Simulation summary

Compound  Symmetry  Method  VBM-referenced Fermi energy at the hole-doping limit [eV]  n-type doping limit below the conduction band minimum [eV]
Ba4SiP4  P-43n  the study of doping limits (r²SCAN, against HSE06's band edges)  0.19  0.13